Q: What does HSE06 + SOC give for wurtzite gallium arsenide (space group P63mc)?
A: The intrinsic σ/τ along the a axis at 600 K is 1.8e-05 ×10¹⁸ per Ω m s, the intrinsic σ/τ along the a axis at 900 K is 0.0022 ×10¹⁸ per Ω m s, the ratio of c-axis electrical conductivity to relaxation time at 600 K without doping is 1.2e-05 ×10¹⁸ per Ω m s and the ratio of c-axis electrical conductivity to relaxation time at 900 K without doping is 0.0014 ×10¹⁸ per Ω m s.

Task: estimate the r2SCAN + SOC result for TaRhSi (space group Pnma) (remark: The undoped crystal's own electrons and holes change the coefficient by 10 μV/K or more up to 10²¹ per cm³ at 300 K, up to 10²¹ at 600 K and up to 10²¹ at 900 K, and the second set's often at heavier doping and lower temperature too. Those values hang on the overlap, and on giving electrons and holes the same relaxation time. HSE06 gives these bands no gap).
Answer: ratio of c-axis electrical conductivity to relaxation time at 300 K without doping 44 ×10¹⁸ per Ω m s, ratio of c-axis electrical conductivity to relaxation time at 600 K without doping 43 ×10¹⁸ per Ω m s and ratio of c-axis electrical conductivity to relaxation time at 900 K without doping 44 ×10¹⁸ per Ω m s